Calculated properties

amorphous In-Ga-Zn-O (In:Ga:Zn = 3:1:1), Zn atom (neighbours O at 1.98, 2.02, 2.08, 2.14 and 2.17 Å; nearest metal In at 2.89 Å), defect-free, quenched sample 7 | LAK ΔSCF on r2SCAN geometries (remark: not checked against measurements; a learned potential made the glass) | ΔE$_{B}$(Zn 2p) with respect to the pristine-film Zn average: 0.01 eV
amorphous InGaZnO4, Zn atom (neighbours O at 1.90, 1.94 and 2.14 Å; H at 1.62 Å; nearest metal Ga at 3.05 Å; 1.62 Å from the defect) at interstitial H (charge -1; as H on metal; nearest metals Zn at 1.6 Å, In at 1.9 Å, Zn at 2.5 Å, Ga at 3.5 Å and Ga at 3.5 Å) | LAK ΔSCF on r2SCAN geometries (remark: not checked against measurements; a learned potential made the glass; usually not the lowest form at this charge; without the cell's charged background, about 0.2 eV higher per unit of positive charge) | ΔE$_{B}$(Zn 2p) with respect to the pristine-film Zn average: -0.05 eV
amorphous Ga-Zn-O with Ga:Zn = 1:5, Zn atom (neighbours O at 1.86, 1.93, 1.97 and 2.11 Å; nearest metal Zn at 2.58 Å; 2.84 Å from the defect) at interstitial H (charge +1; as a hydroxyl; nearest metals Zn at 2.4 Å, Ga at 2.5 Å, Zn at 2.6 Å, Zn at 2.6 Å and Zn at 2.8 Å) | r2SCAN ΔSCF (remark: not checked against measurements; a learned potential made the glass; includes a lasting rearrangement of the glass; without the cell's charged background, about 0.2 eV higher per unit of positive charge) | ΔE$_{B}$(Zn 2p) with respect to the pristine-film Zn average: -0.06 eV
amorphous In-Ga-Zn-O (In:Ga:Zn = 1:1:2), Zn atom (with a share of the trapped electrons; neighbours O at 1.91, 1.95 and 2.02 Å; nearest metal In at 2.60 Å; 2.06 Å from the defect) at an O vacancy with one H 3.1 Å away (charge -1; as H on metal; the missing O was bonded to 2 Ga and 1 Zn; the metals nearest to the vacant site are In at 1.8 Å, Zn at 2.1 Å, Ga at 2.7 Å, In at 3.0 Å and Ga at 3.1 Å) | LAK ΔSCF on r2SCAN geometries (remark: not checked against measurements; a learned potential made the glass; it may ionize in a larger cell; metals trap two of the electrons, and in HSE06 such forms are almost never as stable as charge +1; without the cell's charged background, about 0.2 eV higher per unit of positive charge) | ΔE$_{B}$(Zn 2p) with respect to the pristine-film Zn average: -0.44 eV
amorphous Ga-Zn oxide (Ga:Zn = 1:1), Zn atom (neighbours O at 1.88, 1.93 and 1.99 Å; H at 1.65 Å; nearest metal Ga at 2.88 Å; 1.65 Å from the defect) at an O vacancy holding one H (charge +1; as H on metal; the missing O was bonded to 1 Ga and 2 Zn; nearest metals Zn at 2.0 Å, Ga at 2.1 Å, Zn at 2.3 Å, Ga at 2.9 Å and Ga at 3.2 Å) | r2SCAN ΔSCF (remark: not checked against measurements; a learned potential made the glass; without the cell's charged background, about 0.2 eV higher per unit of positive charge) | ΔE$_{B}$(Zn 2p) with respect to the pristine-film Zn average: 0.20 eV
amorphous Ga-Zn-O with Ga:Zn = 1:2, Zn atom (neighbours O at 1.99, 1.99, 2.01, 2.02 and 2.32 Å; nearest metal Zn at 3.02 Å; 2.21 Å from the defect) at interstitial H (charge +1; as a hydroxyl; nearest metals Zn at 2.2 Å, Ga at 2.5 Å, Zn at 2.5 Å, Zn at 2.9 Å and Ga at 3.0 Å) | r2SCAN ΔSCF (remark: not checked against measurements; a learned potential made the glass; without the cell's charged background, about 0.2 eV higher per unit of positive charge) | ΔE$_{B}$(Zn 2p) with respect to the pristine-film Zn average: 0.10 eV
amorphous Ga-Zn-O with Ga:Zn = 5:1, Zn atom (with a share of the trapped electrons; neighbours O at 1.95, 2.05 and 2.06 Å; nearest metal Ga at 2.46 Å; 4.11 Å from the defect) at interstitial H (charge -1; as a hydroxyl; nearest metals Ga at 2.4 Å, Ga at 2.5 Å, Zn at 2.8 Å, Ga at 2.9 Å and Ga at 3.0 Å) | HSE06 ΔSCF on r2SCAN geometries (remark: not checked against measurements; a learned potential made the glass; metals trap two of the electrons; includes a lasting rearrangement of the glass; without the cell's charged background, about 0.2 eV higher per unit of positive charge) | ΔE$_{B}$(Zn 2p) with respect to the pristine-film Zn average: -0.25 eV
amorphous Ga-Zn-O with Ga:Zn = 2:1, Zn atom (with a share of the trapped electrons; neighbours O at 1.99, 2.10 and 2.35 Å; nearest metal Ga at 2.37 Å; 3.24 Å from the defect) at an O vacancy holding one H (charge -1; as H on metal; the missing O was bonded to 2 Ga and 2 Zn; nearest metals Ga at 1.6 Å, Ga at 2.1 Å, Zn at 2.4 Å, Zn at 3.3 Å and Zn at 3.4 Å) | r2SCAN ΔSCF (remark: not checked against measurements; a learned potential made the glass; metals trap two of the electrons; includes a lasting rearrangement of the glass; without the cell's charged background, about 0.2 eV higher per unit of positive charge) | ΔE$_{B}$(Zn 2p) with respect to the pristine-film Zn average: 0.07 eV